Calculations on KRbU2O6 (Fm-3m) with sX-LDA (remark: doubtful: the result may have an error that comes from the set-up or the analysis) yield a median of the optical transition energies of 10.55 eV.
With rVV10, we obtain for Sn$_{3}$Se$_{2}$Te$_{4}$ (P$\bar{6}$m2) (cell parameters taken from Mo$_{3}$Se$_{2}$Te$_{4}$) a calculated band gap E$_{g}$ of 0.00 eV.
Calculations on CoPtAl$_{6}$ (P$\bar{6}$m2) with MACE-MPA-0 (machine-learned potential) yield a C$_{11}$ of 153.2 GPa, a C$_{12}$ of 174.9 GPa, a C$_{13}$ of 60.30 GPa, a C$_{33}$ of 284.3 GPa and a C$_{44}$ of 33.25 GPa.
Calculations on Ga3AlNP3 (R3m) with PET-MAD-S 1.6 (machine-learned potential) yield a G$_{VRH}$ of 53.45 GPa, an isotropic Young's modulus in the Voigt–Reuss–Hill (VRH) scheme of 134.8 GPa, a C$_{11}$ of 164.4 GPa, a C$_{12}$ of 62.17 GPa, a C$_{13}$ of 45.83 GPa and a C$_{33}$ of 211.8 GPa.
With r²SCAN, we obtain for PdNiCuSn (Pmmm) a longest Cu bond length in the first coordination shell of 2.747 angstrom.
Calculations on Sc$_{4}$IrNi$_{2}$Zn (R$\bar{3}$m) (uniaxial ε_[1$\bar{1}$00] = -1.5%, ε$_{⊥}$ = 0) with r²SCAN yield a calculated band gap E$_{g}$ of 0.00 eV.
Calculations on NpPt (Cmcm) ((001) plane strained biaxially by +2%) with HSE yield a net magnetic moment μ of 2.14 μB/atom.
Calculations on Sn$_{5}$S$_{2}$SeTe$_{2}$ (I4mm) with r²SCAN (remark: doubtful) yield an energy at which optical absorption first reaches 10 per micrometre of 0.557 eV.